DFT results

With HISS + transition-state theory with r2SCAN prefactors, we obtain for interstitial H in amorphous In-Sn-Zn oxide (In:Sn:Zn = 1:1:1) (150-atom sample no. 6) (remark: a learned potential made the glass; the activation energy is too high, to judge by measurements on In-Ga-Zn oxides) an Arrhenius activation energy of the defect diffusivity (q = +1, 100–400 °C) of 1.56 eV and a log10 of the pre-exponential factor of the diffusion coefficient in cm²/s, q = +1, from 100 to 400 °C of -1.1.